Crystal  Symmetry  Case  Method  Remark  Result
gamma-Nb4N3  -  at the r2SCAN equilibrium geometry  r2SCAN+SOC  -  ballistic conductance per unit area across the (001) plane 0.554 ×10¹⁵ S/m²; ballistic conductance per unit area across the (100) plane 0.749 ×10¹⁵ S/m²; ballistic conductance per unit area across the (110) plane 0.710 ×10¹⁵ S/m²; ballistic conductance per unit area across the (101) plane 0.746 ×10¹⁵ S/m²; ballistic conductance per unit area across the (111) plane 0.722 ×10¹⁵ S/m²
tetragonal (P42/nmc) ZrO2 with Ge on 25% of the cation sites  -  stress-free, one quasi-random Zr24Ge8O64 cell  DFT (LDA)  the same calculation in r2SCAN+rVV10 missed its lab check; the monoclinic phase is strongly distorted; the tetragonal cell is distorted, and is tetragonal only on average  energy relative to the monoclinic phase -7.8 meV per formula unit
bilayer-stepped 4H-SiC(0001):H surface  -  reaction Al(CH3)3(g) + H* → Al(CH3)2* + CH4(g) (exchange with a surface group; the two bonds swap partners) at a surface C atom at a step's edge, 2.62 nm² surface cell  transition-state theory on rev-vdW-DF2//r2SCAN+rVV10  not checked against measurements  log10 r (r in s⁻¹ per free site), from the gas phase at 1 Torr and 1100 °C -4.2; log10 r (r in s⁻¹ per free site), from the gas phase at 1 Torr and 1350 °C -3.4; log10 r (r in s⁻¹ per free site), from the gas phase at 1 Torr and 1600 °C -2.7; log10 k_ads→TS (k in s⁻¹) at 1100 °C 6.0
Si(100)-(2×1), with one H on each dimer atom  -  etch step (*Si)2(*SiH)Si(NH2) + HF(g) → (*Si)2SiF(NH2) + *SiH2 (HF breaking the Si-Si dimer bond), 1.18 nm² cell  transition-state theory on r2SCAN+rVV10  this method missed its lab check on barriers  log₁₀ of the barrier-crossing rate (s⁻¹ per free site) from the gas phase at 25 °C and 1 Torr -13.2; log₁₀ of the barrier-crossing rate (s⁻¹ per free site) from the gas phase at 250 °C and 1 Torr -6.2; log₁₀ of the barrier-crossing rate (s⁻¹ per free site) from the gas phase at 600 °C and 1 Torr -2.4; log10 of the elementary-step rate constant in s⁻¹ from the adsorbed state at T = 25 °C -11.8; log10 of the elementary-step rate constant in s⁻¹ from the adsorbed state at T = 250 °C -1.0; log10 of the elementary-step rate constant in s⁻¹ from the adsorbed state at T = 600 °C 4.9
gaseous AlCl2(NHtBu)⁺  -  doublet, cation of: (tert-butylamido)dichloroaluminium  ωB97X-D3(BJ)  -  Hirshfeld charge q(Al) 0.61 e; partial charge per Cl atom (Hirshfeld) -0.11 e; Hirshfeld charge on the tert-butylamido ligand 0.61 e; net Hirshfeld spin population at the Al site 0.03; Hirshfeld spin on each Cl 0.02; Hirshfeld spin population on the tert-butylamido ligand 0.94
gaseous SiH2(CO)⁻  -  doublet, anion of: carbonyldihydridosilicon  ωB97X-D3(BJ)  -  carbonyl ligand Hirshfeld spin population 0.79
adsorbate-free Mo (110) facet  -  C atom (bonded to 3 H and O; one of 4 alike) of intact adsorbed Hf(OMe)4, coverage = 0.89/nm2  r2SCAN on r2SCAN+rVV10 geometries  -  ground-state Bader charge of C 0.46 e; Bader charge of C with the core hole (hole charge included) -0.61 e; Bader electrons gained by the adsorbate upon core-hole creation (overestimates the charge transfer) 0.54; range of initial-state C 1s core-level shifts among like atoms (max − min) 0.37 eV
melt-quenched amorphous InGaZnO4 (quench rate 3 K/ps)  -  O atom (neighbours Ga at 1.80 Å (which has 3 O), Ga at 1.83 Å (4 O), Zn at 2.01 Å (4 O); 2.52 Å from the defect) at an O vacancy (charge +1; the missing O was bonded to 3 Ga; nearest metals Ga at 1.9 Å, Ga at 1.9 Å, Ga at 2.2 Å, Ga at 2.9 Å and Zn at 3.4 Å)  HSE06 on r2SCAN geometries  a learned potential made the glass; this form is never the stable one in HSE06  integrated s spin density within the atom's PAW sphere 0.005 electrons; p-electron spin moment of the atom within its PAW sphere 0.060 electrons
isolated system of one neutral hydrogen atom and one neutral vanadium atom  -  energy: CM frame, scattering: classical, potential: repulsive part, state: lowest found  scalar-relativistic Hartree-Fock  not checked against measurements  momentum-transport cross section for collisions at 100 eV 0.800 Å²; momentum-transport cross section for collisions at 300 eV 0.357 Å²; momentum-transport cross section for collisions at 1000 eV 0.114 Å²; momentum-transport cross section for collisions at 3000 eV 0.0309 Å²
rock-salt MgO  -  Ge(i) defect, in the lowest-energy configuration along its migration path  DFT-HSE06  not checked against measurements  trace of the relaxation volume tensor for q = +2, E_F at the VBM 30.3 Å3; defect relaxation volume in charge state +2 at E_F = E_CBM 51.0 Å3
1,3-dimethylimidazol-2-ylidene adsorbed on amorphous SiO2 with 4.1 F per nm²  -  molecularly adsorbed at 0.69 per nm²  rev-vdW-DF2//r2SCAN+rVV10  not checked against measurements; one small patch, and a learned potential made the glass; the surface is metastable, as it has a lower form  energy of adsorption, negative when adsorption is favorable -1.42 eV
reaction Ta(CH3O)* + H* → Ta* + CH3OH* on Al-terminated Al3Ta(110)  -  -  RPBE//rev-vdW-DF2  only an estimate, as no saddle converged  energy barrier measured from the isolated adsorbed reactants 2.05 eV
orthorhombic Pca2_1 Hf0.5Zr0.5O2 with Ga and Sc on 6.25% and 6.25% of the cation sites and compensating V_O on 3.12% of the O sites  -  fully relaxed Hf14Zr14Ga2Sc2O62 supercell, one special quasi-random structure  DFT (LDA)  not checked against measurements; a more distorted form of the stress-free polar phase is lower  polycrystalline bulk modulus in the Hill approximation 188 GPa; arithmetic mean of the Voigt and Reuss shear moduli 89 GPa
W  #229  unsupported 1.83-nm-thick nanosheet with (111) faces, made, 20 ML, T = 300 K, I ∥ [10-1], atomic-sphere projection  DFT-r2SCAN  -  relative contribution of atomic layer 7 from the top to the ballistic conductance 4.1 %; relative contribution of atomic layer 8 from the top to the ballistic conductance 4.2 %; relative contribution of atomic layer 9 from the top to the ballistic conductance 4.0 %; relative contribution of atomic layer 10 from the top to the ballistic conductance 3.8 %
6-layer WS2 with AbA BcB AbA BcB AbA BcB stacking  -  site order: bottom to top, uppercase = anion  rev-vdW-DF2 with spin-orbit coupling  not checked against measurements  wavefunction weight on layer 6 from the bottom at the valence band edge E_v 3 %; E_CBM(0.53 Γ→K) − E_vac (top side) -4.437 eV; CBM weight on layer 1 from the bottom 6 %; CBM weight on layer 2 from the bottom 14 %; CBM weight on layer 3 from the bottom 30 %; CBM weight on layer 4 from the bottom 22 %
Ag3Pt  #221  at the r2SCAN equilibrium geometry  r2SCAN + Boltzmann transport with a constant mean free path  this method missed its lab check; the bands' parts of the mean Hall coefficient nearly cancel, so unequal scattering could change even its sign  Hall carrier density at 295 K from the absolute value of the average Hall coefficient 9.99 ×10²² cm⁻³; Hall-effect mobility at 295 K per nm of carrier mean free path 0.595 cm²/(V s)
polar Pca2_1 Hf0.5Zr0.5O2(001) slab between the (110) faces of two molybdenum electrodes shorted together  -  8 cation planes thick, ordered alloy, bcc Mo strained to fit the film, abrupt single-domain model, polarization counted from cubic fluorite, with Al in place of all the outermost cations and 1/2 O removed for each outermost cation at its top interface, polarized toward the top interface, at the interface that the polarization points away from  r2SCAN+rVV10  not checked against measurements  interfacial separation (outermost film cations to first electrode plane) 2.77 Å; rumpling of the electrode's first atomic plane 0.28 Å; Bader charge summed over the near half of the electrode, per interface area 2.97 e/nm²; ⟨q_Bader⟩ of the film's outermost O atoms -1.25 e; max. height of film O above the film's terminating cation layer 1.46 Å
ZrN  #225  diffusion of interstitial fluorine, at the top of the highest barrier on the 3D diffusion pathway, 2 Zr and 2 N neighboring F  DFT-r2SCAN  -  lower vibrational energy ħω of F perpendicular to the migration path (host atoms fixed) 62 meV; energy ħω of the higher of the two F modes transverse to the diffusion path (frozen lattice) 83 meV
hexagonal ZnO (P63mc) in which Sn substitutes for 2.08% of the Zn (dopant concentration 8.8×10²⁰ cm⁻³)  -  regularly spaced neutral dopants, constrained to the pristine r2SCAN cell, no SO coupling  LAK on r2SCAN geometries  not checked against measurements; one dopant per cell can't show mixed charge states  number of free charge carriers in the host bands per impurity atom 0.00
HfSb2  #129  at the r2SCAN equilibrium geometry  r2SCAN + Boltzmann transport with a constant mean free path  not checked against measurements  transverse orbital magnetoresistance Δρ/ρ at Bλ = 100 T nm (averaged over three axes) 1.5 %; transverse orbital magnetoresistance Δρ/ρ at Bλ = 1000 T nm (averaged over three axes) 53 %; orbital magnetoresistance with field parallel to current (average of three axes, B times mean free path = 100 T nm) 0.50 %; orbital magnetoresistance with field parallel to current (average of three axes, B times mean free path = 1000 T nm) 7.7 %
the aqueous cleavage of the Si-O bond of SiH2(OH)-OSiH3 (a cluster model of hydrogen silsesquioxane) by water  -  3 further explicit waters, in pure water, associative path  ωB97M-V/SMD//B3LYP-D4  this method missed its lab check; in ωB97M-V/SMD it lies below a neighboring minimum, so is no barrier from that side  Gibbs free energy of the first transition state (Si-O bond formation and 2 H transfers) relative to the separated reactants at 25 °C 79.2 kJ mol⁻¹; relative Gibbs energy of TS2 (Si-O cleavage and H transfer, 25 °C, separated reactants = 0) 79.1 kJ mol⁻¹
bare tungsten(110) versus amorphous SiO2, OH coverage 4.1 nm⁻²  -  initial uptake of HfCl4 after the inhibitor benzotriazole (100 Pa; a full layer wherever it stays), precursor partial pressure 10 Pa  transition-state theory on optB88-vdW//r2SCAN+rVV10 (no better than guessing on published processes)  r2SCAN+rVV10 missed its lab check on sticking probabilities; first steps on ideal surfaces, not a film's selectivity; one patch of a glass that a learned potential made; the limits are for a further step that takes 1 s or no time; the slab has a lower form; this approach missed its lab check on selectivity; uptake on SiO2 may be too low; uptake on W(110) may be too high  lower bound on log10(r_uptake on W(110) / r_uptake on SiO2) at 250 °C -0.4; lower bound on log10(r_uptake on W(110) / r_uptake on SiO2) at 350 °C -2.6; log10(uptake rate on W(110) / uptake rate on SiO2) at 250 °C, upper limit 1.0; log10(uptake rate on W(110) / uptake rate on SiO2) at 350 °C, upper limit 1.4
amorphous Al2O3 with 7.2 OH per nm²  -  reaction O-H* + MoCp2H2 → O-MoH2(C5H5)* + CpH (MoCp2H2 = bis(cyclopentadienyl)dihydridomolybdenum) at a full inhibitor layer of aniline (bound by aniline + OH* → C6H6N* + H2O; 4.5 per nm²), 1.11 nm² cell, gas at 10 Pa  transition-state theory on r2SCAN+rVV10  not checked against measurements; from a constrained structure, not a true saddle; one patch of a glass that a learned potential made; the slab has a lower form; with estimated vibrations  lg(A/s⁻¹) for the forward reaction of the adsorbed reactant, T = 250 °C 12.3; lg(k/s⁻¹) for the reaction starting from the adsorbed state, 250 °C -61.7
wurtzite AlN co-doped with Zn (16.7% of cation sites) and Zr (16.7% of cation sites)  -  fully relaxed Al32Zn8Zr8N48 supercell, one special quasi-random structure  r2SCAN+rVV10  this method missed its lab check  electronic dielectric constant in the basal plane 5.24; ε_∞ parallel to c 5.43
initially clean Ge(100)-p(2×2) with buckled dimers after adsorption of 6.3 Br atoms per nm²  -  removal of one surface atom as GeBr2(g), 1.28 nm² surface cell  HSE06//r2SCAN+rVV10  not checked against measurements; an upper bound  minimum removal energy over the sites sampled, any ligands coming from the surface 3.22 eV
In-Ga-Zn oxide (amorphous, 4:1:1 metal atomic ratio)  -  O atom (neighbours In at 2.08 Å (which has 5 O), In at 2.16 Å (6 O), In at 2.17 Å (6 O), In at 2.50 Å (6 O)), undefected host, quenched structure no. 2, broadening width 1 eV, energies corrected to reproduce the experimental peak in ZnO  r2SCAN with half a core hole  not checked against measurements; a learned potential made the glass  O K-edge absorption cross section at the 1st of 2 peaks 1.06 Mb; O K-edge absorption cross section at the 2nd of 2 peaks 0.86 Mb
surface reaction BH3* + Cl* ⟶ BH2* + HCl* on the Rh(111) slab  -  -  RPBE//rev-vdW-DF2  not checked against measurements  reaction energy with each species adsorbed separately 1.12 eV
w-Al0.67Sc0.33N:Ga with Ga at 8.33% of cation sites  -  (0001) film, -3% biaxial strain, one Al28Sc16Ga4N48 SQS  r2SCAN+rVV10  not checked against measurements  static dielectric tensor component ε_11 = ε_22 at constant strain (3 ∥ c) 9.34; clamped static relative permittivity along the c axis 11.25
wurtzite-type GaN substituted with calcium on 12.5% of the cation sites and compensating nitrogen vacancies on 4.17% of the nitrogen sites  -  fully relaxed Ga42Ca6N46 supercell, one special quasi-random structure  DFT-HSE06  not checked against measurements  thickness-extensional coupling factor squared, k_t² 6.3 %
Si0.5Ge0.5(100), with OH on each dimer's Si and H on its Ge, on alternate sides of the row  -  reaction O-H* + MoO2Cl2 → O-MoO2Cl* + HCl (first ligand exchange), 1.22 nm² cell  transition-state theory on HSE06-D3(BJ)//r2SCAN+rVV10 with a ωB97M-V cluster correction  r2SCAN+rVV10 missed its lab check on barriers; one random arrangement of the alloy  log10 r (r in s⁻¹ per free site), from the gas phase at 1 Torr and 200 °C 3.6; log10 r (r in s⁻¹ per free site), from the gas phase at 1 Torr and 300 °C 3.1; log10 r (r in s⁻¹ per free site), from the gas phase at 1 Torr and 400 °C 2.7; log10 k_ads→TS (k in s⁻¹) at 100 °C 4.0; log10 k_ads→TS (k in s⁻¹) at 200 °C 5.8; log10 k_ads→TS (k in s⁻¹) at 300 °C 7.0
reaction NiCl* → Ni* + Cl* on Al/Ni-terminated NiAl(110) precovered with 6.4 CH per nm²  -  surface cell area 0.94 nm²  harmonic transition-state theory on r2SCAN+rVV10//rev-vdW-DF2  the same calculation in rev-vdW-DF2 missed its lab check on clean surfaces' barriers; the surface itself rearranges; the layer rearranges into a lower form than its reference; the layer has a lower arrangement that the search missed; counts from the reactant's rearranged layer  log10 of the rate constant of the forward reaction in s⁻¹ at 200 °C 9.3; log10 of the rate constant of the forward reaction in s⁻¹ at 300 °C 9.8; log10 of the rate constant of the forward reaction in s⁻¹ at 400 °C 10.2
tetragonal HfO2 in P42/nmc with W at 12.5% of the cation sites and cation vacancies at 6.25% of the cation sites for charge neutrality  -  fully relaxed Hf26W4O64 supercell, one special quasi-random structure  r2SCAN+rVV10  the tetragonal cell is distorted, and is tetragonal only on average  average volume per cation 33.09 Å3